When a 6-atom tungsten nucleus on the clean α-MoO3(010) surface (best structure from the search, no reaction with the substrate) is calculated with PBEsol (remark: the same calculation in r2SCAN+rVV10 missed its lab check; may include a change of the surface itself; an atom lies within the surface; includes a change of depth between the clusters; a larger cell may hold a lower, longer shape; rests on an intact structure that is metastable against reacting with the surface), the fragmentation energy into adsorbed clusters of 4 and 2 atoms is -1.83 eV. When Ag_6 on clean InP(110) (best structure from the search, no reaction with the substrate) is calculated with rev-vdW-DF2 (remark: the same calculation in r2SCAN+rVV10 missed its lab check; includes a change of depth between the clusters; a larger cell may hold a lower, longer shape), the fragmentation energy into adsorbed clusters of 4 and 2 atoms is -0.04 eV. When Mg_6 supported on Si(100)(2×1)-H, two H per dimer (one on each dimer atom) (best structure from the search, no reaction with the substrate) is calculated with r²SCAN+rVV10 (remark: this method missed its lab check; includes a change of depth between the clusters; a larger cell may hold a lower, longer shape; rests on an intact structure that is metastable against reacting with the surface), the fragmentation energy into adsorbed clusters of 4 and 2 atoms is 0.69 eV and the fragmentation energy into adsorbed clusters of 3 and 3 atoms is 0.88 eV.